Q: What does r2SCAN+rVV10 give for Ni_1 on Al(100) (remark: this method missed its lab check on barriers; the adatom is metastable, as it's lower once it enters or rearranges the surface)?
A: The lowest-barrier direction's hop activation energy is 0.385 eV.

Q: What does RPBE give for Nb_1 on Rh(100) (remark: the same calculation in r2SCAN+rVV10 missed its lab check on barriers; the adatom is metastable, as it's lower once it enters or rearranges the surface)?
A: The lowest-barrier direction's hop activation energy is 1.020 eV and the adatom–substrate atom exchange barrier is 1.026 eV.